[HLE17] Hf4C2SiGe (space group P-6m2), neutral Si vacancy, 32-atom cell: density of states within about 0.4 eV of the Fermi energy = 0.418 states/eV per atom
[rMS-RPBEl] FeZr6Si2 (space group P31m): density of states within about 0.4 eV of the Fermi energy = 1.038 states/eV per atom
[r2SCAN] CdP2 (space group Pna21), Ni dopant on a P site (site 2 of 2), 1 in 16: calculated energy gap between occupied and unoccupied states = 0.000 eV
[LDA] kesterite SnZnCu2Se4, Te dopant on a Cu site (site 1 of 2), 1 in 8 (remark: doubtful: it includes the strain energy of another functional's geometry): substitutional energy = 2.17 eV
[r2SCAN] (001) orthorhombic AlYO3 surface, 7.7 Å film: conduction band minimum below the vacuum level = 2.45 eV
[HSE06] Ag8Cr (space group I4/mmm): net spin moment = 0.51 Bohr magnetons per atom
[r2SCAN] BiSn3Au3Sb2 (space group P1): density of states within about 0.4 eV of the Fermi energy = 0.413 states/eV per atom, mixing energy relative to AuSnSb and AuSnBi in the R3 structure = -1.682 meV per atom
[r2SCAN] Rb2WClBr5 (space group I4mm), neutral Br vacancy (site 1 of 2), 36-atom cell: average outward displacement of the defect's nearest neighbors = 0.437 Å, maximum atomic displacement in the host lattice = 0.437 Å
[r2SCAN] TaMoS3Se (space group R3m) (remark: doubtful: the cells may differ in a second way, such as a distortion that only some of them made, so their differences needn't come from the stated change): density of states within about 0.4 eV of the Fermi energy = 0.359 states/eV per atom
[r2SCAN] Ni2Pt3Fe (space group Cmmm), neutral Ni-site vacancy (site 2 of 3), 36-atom cell, from the pure elements: energy of formation = 1.24 eV
[MACE-MPA-0 (machine-learned potential)] Zn4Cd2MgO7 (space group Cm), neutral O-site vacancy (site 5 of 7), 42-atom cell, from the pure elements: energy of formation = 3.87 eV
[HISS] (11-20) Cd3MgSTe3 surface (space group R3m), 11.2 Å film: conduction band minimum below the vacuum level = 3.67 eV